First-principles data

Q: What does r2SCAN with HSE06 band edges give for a CoSi/AlP (001) Schottky contact (remark: this method failed a lab check: a barrier's change between two contacts on one III–V crystal; this method failed a lab check: a barrier's change between two nitrides or other such compounds on Si or Ge)?
A: The electron barrier height is 0.71 eV and the hole barrier height is 1.55 eV.

Task: estimate the r2SCAN+rVV10 result for Zr (0001) on YScO$_3$ (110).
Answer: shortest nearest-neighbor distance across the interface 2.07 angstrom and potential step due to the interface dipole 1.24 eV

Task: estimate the r2SCAN+rVV10 with HSE06 band edges result for a FeNi$_3$ (100) contact on MnS (100) (remark: this method failed a lab check: a barrier's change between two metals on one substrate).
Answer: electron barrier height 1.05 eV and hole barrier height 1.77 eV

Q: What does r2SCAN+rVV10 with HSE06 band edges give for a CoPt (001) contact on MnS (100) (remark: this method failed a lab check: a barrier's change between two metals on one substrate)?
A: The electron barrier height is 0.83 eV and the hole barrier height is 1.99 eV.